Calculated properties

crystal & space group & case & theory & result & experiment \\
\hline
Mo3Ni & Pm-3m & - & GGA-PBE & min. optical phonon freq. at Γ (imag. as negative) 179.9 cm⁻¹ & - \\
NiAgIr2 & P4/mmm & on the lattice of NiAgCu2 & GGA-PBE & magnetization M 0.00 μ_B/atom & - \\
Pt2Si & I4/mmm & -1.5% biaxial strain in the (001) plane & revPBE & min. optical phonon freq. at Γ (imag. as negative) 119.3 cm⁻¹ & - \\
VNbC & I-4m2 & - & GGA-PBEsol & mean atomic volume 12.6 Å³ per atom & - \\
Zr2InN MAX phase & - & - & GGA-PBEsol & E_f -1.22 eV atom⁻¹ & - \\
TiVC2 & P4/mmm & - & r²SCAN & B0 290 GPa & - \\
Ti3Al & P6_3/mmc & at p = 3 GPa & AM05 & theoretical energy band gap 0.00 eV & Ti3Al (P63/mmc) at ambient pressure: band gap 0 eV (metallic, no gap) \\
TiAl3 & P4/mmm & in the CoAl3 lattice & GGA-PBE & N(E) within ~0.2 eV of EF 0.730 states/eV per atom & - \\